First-principles data

aluminum orthoarsenate (AlAsO<sub>4</sub>) (space group Cmmm, no. 65) by OFR2 → formation energy per atom -2.0 eV atom⁻¹ [observed: AlAsO4 (P3121): formation enthalpy = -1431.1 kJ/mol (298.15 K)]
Bi<sub>3</sub>Sc<sub>3</sub>Cd<sub>3</sub>SeS<sub>2</sub> (space group Cm, no. 8) by PET-OMat-S (machine-learned potential) → formation energy per atom -0.5 eV atom⁻¹
ScNa2SbSe4 (space group P2/m) by PBEsol → formation energy per atom -1.1 eV atom⁻¹
IrSc<sub>2</sub>Mg (space group P4/mmm, no. 123) by r2SCAN → formation energy per atom -0.6 eV atom⁻¹
ZrCu4Al (space group F-43m) by MS2 (remark: doubtful: it includes the strain energy of another functional's geometry) → formation energy per atom -0.2 eV atom⁻¹
ordered LaRuSi<sub>0.75</sub>Ge<sub>0.25</sub> (space group I4mm, no. 107) by PET-OMAD-S (machine-learned potential) → formation energy per atom -0.8 eV atom⁻¹
ordered K<sub>1.5</sub>Na<sub>0.5</sub>N<sub>2</sub>F (space group Cm, no. 8) by r2SCAN+SOC (remark: doubtful: it includes the strain energy of another functional's geometry) → formation energy per atom -1.2 eV atom⁻¹
ordered Cs<sub>0.5</sub>Li<sub>0.5</sub>TaO<sub>3</sub> (space group Pmm2, no. 25) by PBEsol → formation energy per atom -2.6 eV atom⁻¹
Zr<sub>4</sub>AsO<sub>2</sub>S (space group P-6m2, no. 187) by mBEEF (remark: doubtful: it includes the strain energy of another functional's geometry) → formation energy per atom -1.8 eV atom⁻¹
K2Tl3InCl6 (space group C2) by HSE06 → formation energy per atom -1.4 eV atom⁻¹
WZr<sub>2</sub>Si<sub>6</sub> (space group C222, no. 21) by HSE06 → formation energy per atom -0.5 eV atom⁻¹
Rh<sub>2</sub>IrMg<sub>6</sub> (space group P-3m1, no. 164) by BEEF-vdW → formation energy per atom -0.3 eV atom⁻¹
SnMnAgCuSe<sub>4</sub> (space group I-4, no. 82) by PBEsol → formation energy per atom -0.2 eV atom⁻¹
Al3BN2P2 (space group P-4m2) by r2SCAN → formation energy per atom -0.9 eV atom⁻¹
Be3ZnTe4 (space group P-43m) by PET-OMAD-S+D3(BJ) (machine-learned potential) → formation energy per atom -0.3 eV atom⁻¹
VTaHf<sub>2</sub>S<sub>4</sub>Se<sub>4</sub> (space group C2/m, no. 12) by r2SCAN+rVV10 → formation energy per atom -1.4 eV atom⁻¹
PtSnZr<sub>2</sub>Te<sub>8</sub> (space group P3m1, no. 156) by rVV10 → formation energy per atom -0.5 eV atom⁻¹
CrTa<sub>5</sub> (space group C2/m, no. 12) by PET-OMat-S (machine-learned potential) → formation energy per atom 0.0 eV atom⁻¹
TiW2CN2 (space group P3m1) by r2SCAN → formation energy per atom -0.7 eV atom⁻¹
TaTi2 (space group Cmmm) by PBEsol → formation energy per atom 0.1 eV atom⁻¹
La2B3C (space group Imm2) by MS0 → formation energy per atom -0.2 eV atom⁻¹
Pd<sub>3</sub>La<sub>2</sub>Ge (space group R-3m, no. 166) by vdW-DF-cx (remark: doubtful: it includes the strain energy of another functional's geometry) → formation energy per atom -0.8 eV atom⁻¹
GaNb<sub>4</sub>GeC<sub>2</sub> (space group P-6m2, no. 187) by SG4 → formation energy per atom -0.7 eV atom⁻¹
Li3Lu2ScPt3Si3 (space group Imm2) by HSE06 → formation energy per atom -1.0 eV atom⁻¹